Simulation summary

SnNbS2Se2 (P-3m1), biaxially strained by +2.4% in the (0001) plane, cell otherwise fixed
functional: HSE06+D3(BJ)
calculated energy gap: 0.0 eV

TiWO4 (Imm2)
functional: HSE12
density of states within about 0.2 eV of the Fermi energy: 0.191 states/eV per atom